First-principles data

Fe3Ge (space group Pm-3n) / mBEEF / reflectance at 589 nm 62.30 % / refractive index at 589 nm 3.534 / extinction coefficient at 589 nm 4.115 / refractive index at 193 nm 1.963 / extinction coefficient at 193 nm 2.162
I1 K1 Ni1 O6 (space group No. 149), ε_[0001] = +2.4%, uniaxial / DFT-HSE06 (remark: doubtful: two programs disagree under PBEsol) / reflectance at 589 nm 12.86 % / extinction coefficient at 589 nm 0.000 / refractive index at 193 nm 1.510
Co1 Ga2 Hf6 (space group No. 189) / DFT-PBEsol / reflectance at 589 nm 51.45 % / refractive index at 589 nm 3.519 / refractive index at 193 nm 1.604
As2 S1 Se2 (space group No. 12), pressurized to 1 GPa / MN12-SX / reflectance at 589 nm 45.70 % / refractive index at 589 nm 4.911 / extinction coefficient at 589 nm 1.112 / refractive index at 193 nm 1.220 / extinction coefficient at 193 nm 2.237; vs observed: As2 S1 Se2 (amorphous) at ambient pressure: refractive index = 2.7 (at 1550 nm)
antiperovskite Sr3SnO, under biaxial strain of -3% in the (001) plane / DFT-PBEsol / reflectance at 589 nm 38.38 % / refractive index at 589 nm 3.287 / extinction coefficient at 589 nm 1.720 / refractive index at 193 nm 0.978 / extinction coefficient at 193 nm 1.384
Au1 In4 Ni1 (space group No. 123) / DFT (LDA) / reflectance at 589 nm 67.16 % / refractive index at 589 nm 3.129 / extinction coefficient at 589 nm 4.589 / refractive index at 193 nm 0.756 / extinction coefficient at 193 nm 1.725
As1 Bi3 Ga4 (space group No. 215) / TASK / reflectance at 589 nm 37.97 % / refractive index at 589 nm 3.426 / extinction coefficient at 589 nm 1.583 / refractive index at 193 nm 1.208 / extinction coefficient at 193 nm 2.283
BiSc3O6 (space group R-3) / HSE06+BSE / reflectance at 589 nm 16.74 % / refractive index at 589 nm 2.385
In4 S2 Se3 Te1 (space group No. 6) / rev-vdW-DF2 / reflectance at 589 nm 35.56 % / refractive index at 589 nm 3.770 / extinction coefficient at 589 nm 0.805 / refractive index at 193 nm 1.642 / extinction coefficient at 193 nm 2.110
cubic TiS2 (space group Fd-3m), +3.38% shear strain between [001] and [110] / AM05 / reflectance at 589 nm 38.79 % / refractive index at 589 nm 2.283 / extinction coefficient at 589 nm 2.035 / refractive index at 193 nm 1.035 / extinction coefficient at 193 nm 1.770; vs observed: unstrained TiS2 (P-3m1): refractive index = 3.79 (at 589 nm, only one index listed)
Cr1 Hf6 Sn2 (space group No. 189), under biaxial strain of +3.6% in the (10-10) plane / DFT (LDA) / reflectance at 589 nm 49.10 % / refractive index at 589 nm 3.226 / extinction coefficient at 589 nm 2.737 / refractive index at 193 nm 1.703 / extinction coefficient at 193 nm 2.174
Cr1 Mn3 Ni2 (space group No. 38) / DFT-r2SCAN / reflectance at 589 nm 71.80 % / refractive index at 589 nm 3.919 / refractive index at 193 nm 0.883
Cd3 Hg1 S3 Se1 (space group No. 123) / DFT-PBEsol / reflectance at 589 nm 32.84 % / refractive index at 589 nm 3.636 / refractive index at 193 nm 1.264 / extinction coefficient at 193 nm 1.854
La1 Pd2 Rh1 Sn3 Y2 (space group No. 38) / WC / reflectance at 589 nm 48.05 % / refractive index at 589 nm 3.670 / extinction coefficient at 589 nm 2.539 / refractive index at 193 nm 1.206 / extinction coefficient at 193 nm 1.958
Mo1 Nb5 Si2 (space group No. 115), using the V5MoSi2 cell parameters / DFT-PBEsol / reflectance at 589 nm 59.69 % / refractive index at 589 nm 3.223 / extinction coefficient at 589 nm 3.762 / refractive index at 193 nm 1.907 / extinction coefficient at 193 nm 2.839
Hf1 In5 Rh1 (space group No. 123) / DFT-PBEsol / reflectance at 589 nm 54.46 % / refractive index at 589 nm 3.202 / extinction coefficient at 589 nm 3.235 / refractive index at 193 nm 0.823 / extinction coefficient at 193 nm 2.426 / lowest optical phonon at the zone centre (negative if imaginary) 71.14 cm⁻¹
BaO4 (space group P2/m) / r2SCAN+rVV10 / reflectance at 589 nm 57.31 % / refractive index at 589 nm 0.193 / extinction coefficient at 589 nm 0.620 / refractive index at 193 nm 1.730 / extinction coefficient at 193 nm 0.520
Cd5 S7 Sn2 (space group No. 12), pressurized to 2 GPa / DFT-PBEsol / reflectance at 589 nm 45.27 % / refractive index at 589 nm 3.542 / extinction coefficient at 589 nm 2.293 / refractive index at 193 nm 1.273 / extinction coefficient at 193 nm 2.001
karelianite (V2O3), under biaxial strain of -0.5% in the (11-20) plane / DFT-r2SCAN / reflectance at 589 nm 12.15 % / refractive index at 589 nm 1.783 / extinction coefficient at 589 nm 0.611 / refractive index at 193 nm 2.681 / extinction coefficient at 193 nm 1.072
Ge1 Sb1 Te2 Zr2 (space group No. 115) / r2SCAN+D3(BJ) / reflectance at 589 nm 49.30 % / refractive index at 589 nm 4.193 / extinction coefficient at 589 nm 2.472 / refractive index at 193 nm 1.240 / extinction coefficient at 193 nm 2.569
Al3 Zr2 (space group No. 43), under biaxial strain of -3% in the (001) plane / MS-B86bl / reflectance at 589 nm 51.47 % / refractive index at 589 nm 3.609 / extinction coefficient at 589 nm 2.916 / refractive index at 193 nm 1.598 / extinction coefficient at 193 nm 2.773
Ca1 Pt1 Ru1 Si2 (space group No. 119) / DFT-PBEsol / reflectance at 589 nm 52.81 % / refractive index at 589 nm 2.597 / extinction coefficient at 589 nm 3.012 / refractive index at 193 nm 1.911 / extinction coefficient at 193 nm 1.822
HfCuGa (space group Pnma), on the lattice of HfCuSi / DFT-PBEsol / reflectance at 589 nm 52.41 % / refractive index at 589 nm 2.752 / extinction coefficient at 589 nm 3.009 / refractive index at 193 nm 2.028 / extinction coefficient at 193 nm 2.415
In4 Ir1 Sc5 (space group No. 123), under biaxial strain of -0.5% in the (001) plane / DFT-PBEsol / reflectance at 589 nm 53.89 % / refractive index at 589 nm 3.165 / extinction coefficient at 589 nm 3.179 / refractive index at 193 nm 0.758 / extinction coefficient at 193 nm 2.337